Simulation summary

Within r²SCAN+rVV10, diffusion of the Cu self-interstitial along the coincidence interface of Al-terminated θ-CuAl2(001) with two sheets of graphene (surface cell ratio 3:20, relative rotation 15°, residual graphene strain 3.5% / -0.4%) (remark: the same calculation in r2SCAN missed its lab check; an idealized interface) is found to have an energy change on moving the defect from bulk CuAl2 to the boundary (negative if energetically favourable) of -0.62 eV.
Sc_Ga in ZnInGaO4 (indium gallium zinc oxide) (space group R3m) (ordered structure, neutral charge state) was studied in DFT (PBEsol), where its smallest eigenvalue of the on-site force-constant matrix of Sc equals 16.3 eV/Å², its intermediate principal on-site spring constant k_mid of scandium equals 21.2 eV/Å² and its on-site force constant of Sc along the stiffest direction equals 21.2 eV/Å².
[CeF7]3- (solvent: water) (capped octahedral, singlet) was studied in ωB97M-V/SMD//B3LYP-D4 with no outer waters, where its IAO net charge q(Ce) equals 1.31 e and its ⟨q_IAO⟩ of the F ligands equals -0.61 e.
Within transition-state theory on ωB97M(2)//PBE0-D3(BJ), the gas-phase reaction Zn(OiPr)2 + H2S → Zn(OiPr)(SH) + iPrOH (remark: not checked against measurements; the reactants first form a complex; the barrier from the reactants' complex may be much higher) is found to have a log10 of the pseudo-first-order rate coefficient (s⁻¹) at 200 °C under 100 Pa of the co-reactant of 3.1, a log10 of the pseudo-first-order rate coefficient (s⁻¹) at 300 °C under 100 Pa of the co-reactant of 2.9 and a log10 of the pseudo-first-order rate coefficient (s⁻¹) at 400 °C under 100 Pa of the co-reactant of 2.8.
Within ωB97M-V//ωB97X-D3(BJ), gaseous AlH2 (name: aluminium dihydride) is found to have an aluminum 3p content of the orbital containing the added electron in the relaxed negative ion of 56 %, an aluminum 3s content of the orbital containing the added electron in the relaxed negative ion of 28 %, a hydrogen 1s content of the orbital containing the added electron in the relaxed negative ion of 12 % and a root-mean-square orbital radius r_rms of the excess electron (relaxed anion) of 2.1 Å.
A C atom (in CH3In; bonded to 3 H and In) of reacted InMe3 (split into CH3In (on Al and Ru) and 2 × CH3 (on Al and Ru)) on clean RuAl(110) slab (coverage = 1.00/nm2) was studied in PBEsol ΔSCF on r²SCAN+rVV10 geometries (remark: its lab check passed, but had no case like this; other products may be lower; a charge-transfer final state, so the main line may lie higher), where its C 1s XPS peak position on a Fermi-referenced binding-energy scale calibrated with one measured line equals 283.84 eV.
Within harmonic transition-state theory on r²SCAN+rVV10//rev-vdW-DF2, the reaction MoCp(CO)2(NO)* → Mo(CO)2(NO)* + (Cp)* on Mo(110) precovered with 4.6 H per nm² (1.75 nm² surface supercell) (remark: the same calculation in rev-vdW-DF2 missed its lab check on clean surfaces' barriers; DFT didn't follow the whole path; may be too fast, as any rise to the separated fragments isn't counted) is found to have a base-10 logarithm of the forward reaction rate constant in s⁻¹ at 200 °C of -16.6, a base-10 logarithm of the forward reaction rate constant in s⁻¹ at 300 °C of -11.3, a base-10 logarithm of the forward reaction rate constant in s⁻¹ at 400 °C of -7.6 and a log10 of the probability of reaction per impinging gas molecule at 300 °C, provided the layer does not block it of 0.0.
Ba3Sn5 (space group Cmcm) (r2SCAN cell and atomic positions, with c > a > b) was studied in r²SCAN + Boltzmann transport with a constant mean free path (remark: not checked against measurements), where its three-axis average of the transverse orbital MR at a field-mean free path product of 100 T nm equals 2.8 %, its three-axis average of the transverse orbital MR at a field-mean free path product of 1000 T nm equals 77 %, its longitudinal Lorentz-force magnetoresistance Δρ/ρ_0 (three-axis mean, B × mean free path = 100 T nm) equals 1.5 % and its longitudinal Lorentz-force magnetoresistance Δρ/ρ_0 (three-axis mean, B × mean free path = 1000 T nm) equals 28 %.